DFT results

r2SCAN+rVV10 shifted to the HSE06 gap predicts that C12H8AgN3O5 (P-1) has a refractive index at 589 nm of 2.06. r2SCAN shifted to the HSE06 gap gives Sr3TaN3 (P63/m) a refractive index at 589 nm of 2.37. r2SCAN+U+rVV10 shifted to the HSE06 gap predicts that MnH2I5 (P1) has a refractive index at 589 nm of 1.93. r2SCAN shifted to the HSE06 gap gives K3NaTc2O8 (C2/m) a refractive index at 589 nm of 1.26 and a 589 nm absorption coefficient due to k-conserving transitions of 2.2 per μm. r2SCAN+rVV10 shifted to the HSE06 gap predicts that FeAt2 (Ibam) has a refractive index at 589 nm of 2.69. r2SCAN shifted to the HSE06 gap predicts that K4Ba3PaO8 (C2/m) has a refractive index at 589 nm of 2.00. r2SCAN+rVV10 shifted to the HSE06 gap predicts that Ba2Te2S5 (P-1) has a refractive index at 589 nm of 2.35. r2SCAN shifted to the HSE06 gap gives CuSb(PO4)2 (P21/m) a refractive index at 589 nm of 1.06. r2SCAN+U+rVV10 shifted to the HSE06 gap predicts that MoS2Cl3 (P21/c) has a n(589 nm, E ⊥ ab) of 2.67, a refractive index for 589 nm light polarised parallel to the a-axis of 2.73 and a refractive index n along [010] at λ = 589 nm of 2.91. r2SCAN shifted to the HSE06 gap predicts that AgCuNp2O8 (P-1) has a refractive index at 589 nm of 2.09. r2SCAN shifted to the HSE06 gap gives LiSr3TcO6 (R-3c) a refractive index at 589 nm of 1.18. r2SCAN+rVV10 shifted to the HSE06 gap predicts that RbAuI2Br (C2/m) has a refractive index at 589 nm of 1.56. r2SCAN+U+rVV10 shifted to the HSE06 gap gives NiVBr6 (P-31m) a refractive index at 589 nm of 1.40 and a 589 nm absorption coefficient due to k-conserving transitions of 36 per μm. r2SCAN shifted to the HSE06 gap gives Rb3Ca2RhO6 (C2/m) a refractive index at 589 nm of 1.04 and a 589 nm absorption coefficient due to k-conserving transitions of 5.7 per μm. r2SCAN shifted to the HSE06 gap predicts that RaAg6F12 (R-3m) has a refractive index at 589 nm of 0.93. r2SCAN+U shifted to the HSE06 gap predicts that Li5Ni3Mn2O10 (P-1) has a refractive index at 589 nm of 1.81.